With r2SCAN meta-GGA, we obtain for Zr5Pb3Si (P63/mcm) a real part of the dielectric constant at a wavelength of 633 nm of 4.7 and an absorptive part ε2 of the complex permittivity for 633 nm light of 22.
With r2SCAN meta-GGA, we obtain for Na2Mg(CO3)2 (R-3) a Pugh's ratio B/G of 1.84, a longitudinal wave speed cL of 6.89 km s⁻¹, a transverse speed of sound of 3.87 km s⁻¹, an average sound velocity of 4.30 km s⁻¹, a Debye temperature TD of 588 K and a minimum lattice contribution to the thermal conductivity of 1.7 W/mK.
Calculations on C11H13N5O4 (P21) with HSE06 hybrid DFT yield a computed minimum direct band gap of 4.66 eV and a computed electronic band gap Eg with SOC included of 4.55 eV.
With r2SCAN meta-GGA, we obtain for monoclinic K₃AsO₃Se (No. 11) a ΔEf of -1.67 eV/atom.
Calculations on tetragonal Fe₂WSi (No. 123) with r2SCAN meta-GGA yield a R at λ = 450 nm of 51 %, a R at λ = 550 nm of 54 %, a R at λ = 633 nm of 54 % and a R at λ = 650 nm of 53 %.
With r2SCAN meta-GGA, we obtain for orthorhombic Ag₅Ga₄ (No. 71) an interband ε2 at 3 eV of 8.4 and an interband ε2 at 5 eV of 3.6.
With r2SCAN meta-GGA, we obtain for RuCuAl2 (P4/mmm) a volume-normalized absorption cross section of a small nanosphere in water (400–700 nm) of 24 μm²/μm³ and a volume-normalized absorption cross section of a small nanosphere in water (700–1350 nm) of 6.9 μm²/μm³.
With r2SCAN meta-GGA, we obtain for cubic NbMnRhGa (No. 216) a net spin moment of 0.00 μB/atom.
With r2SCAN+rVV10, we obtain for Bi4InS7 (Cm) a N_6s(EF) of Bi in states/(eV·Bi atom) of 0.010, a N_6p(EF) of Bi in states/(eV·Bi atom) of 0.61, a N_5s(EF) of In in states/(eV·In atom) of 0.49, a N_5p(EF) of In in states/(eV·In atom) of 0.057 and a N_3p(EF) of S in states/(eV·S atom) of 0.14.
Calculations on triclinic Li₄Fe₃Nb₂V₃O₁₆ (No. 1) with r2SCAN+U yield a net spin moment of 0.25 μB/atom.
Calculations on Cs2TlCl3 (R-3c) with HSE06 hybrid DFT yield a computed minimum direct band gap of 4.61 eV, a computed electronic band gap Eg with SOC included of 3.94 eV and a computed lowest direct bandgap including spin-orbit interaction of 3.94 eV.
With r2SCAN meta-GGA, we obtain for hexagonal ErRh₃B₂ (No. 191) a bulk modulus B of 230 GPa.
Calculations on rhombohedral NiAlSi (No. 166) with r2SCAN meta-GGA yield a dip position in the reflection spectrum of 580 nm and a reflectivity at the dip of 33 %.
With r2SCAN+U, we obtain for rhombohedral Cs₂Mn(CO₃)₂ (No. 166) a n(Cs 5p) per atom summed over filled states of 5.9, a barycentre of the filled part of the Cs 5p band referenced to the valence band edge Ev of -7.10 eV, a n(Mn 3d) per atom summed over filled states of 5.2, a barycentre of the filled part of the Mn 3d band referenced to the valence band edge Ev of -1.92 eV, a n(C 2p) per atom summed over filled states of 1.4 and a barycentre of the filled part of the C 2p band referenced to the valence band edge Ev of -6.17 eV.
With r2SCAN meta-GGA, we obtain for La3AuSi3 (Imm2) an Au–Si nearest-neighbor distance of 2.45 Å, a dNN(Si–Si) of 2.49 Å and a La–Si nearest-neighbor distance of 3.16 Å.
With r2SCAN+U, we obtain for trigonal PbScPuO₆ (No. 163) an average Bader charge of Pb of 1.56 e, an average Bader charge of Sc of 2.09 e, an average Bader charge of Pu of 2.74 e and an average Bader charge of O of -1.06 e.